Computed values

r2SCAN+rVV10 run on AlB₂N₃ (space group C2/m), under an applied pressure of 0.5 GPa finished: longest center-to-vertex distance in the B coordination polyhedron = 1.515 angstrom, ΔV/V = -1.323 %
PBEsol run on TaV2MoO6 (space group R3), +1% uniaxial strain along [0001], other dimensions held finished: density of electronic states g(E) within roughly 0.2 eV on either side of the Fermi level = 0.415 states/eV per atom, spin polarisation in the vicinity of the Fermi level = 74.73 %, maximum site-projected spin moment = 1.496 μB
PET-OMat-S (machine-learned potential) run on Ba2InNbO6 (space group P4/mmm), at 12 GPa finished: volume = 14 Å^3/atom
PBE run on AlInO₃ (space group R3c), +1.5% equibiaxial strain in (0001) finished: strain energy Es = 6.014 meV/atom, mean in-plane stress (negative in compression) = 6.266 GPa
r2SCAN+rVV10 run on Al₂AsSb (space group P3m1) finished: effective mass of electrons = 0.14 m_0
PBEsol run on TaNbMo2As4 (space group Pm) finished: density of electronic states g(E) within roughly 0.2 eV on either side of the Fermi level = 0.571 states/eV per atom
PET-OMat-S (machine-learned potential) run on Nb₃P₄V (space group Pmm2) finished: heat of formation = -0.9 eV/atom
MACE-MPA-0 (machine-learned potential) run on rock-salt HgTe (space group Fm-3m) finished: Debye temperature from elastic constants = 133.2 K; vs observed: HgTe (zinc blende, F-43m): Debye temperature = 142 K (from elastic constants)
r2SCAN run on Ca₃F₈Sr (space group Pm3̄m), +3% [111] uniaxial strain finished: computed direct gap Eg,dir = 7.762 eV
HSE06@PBE run on Al₂LuO₆Y (space group P3̄m1), -2.4% equibiaxial strain in (0001) finished: computed band gap Eg = 5.8 eV
r2SCAN run on C₂GaV (space group Cm) finished: computed band gap Eg = 0.4 eV
optB86b-vdW run on CoCuSn₈ (space group C222) finished: heat of formation = -0.1 eV/atom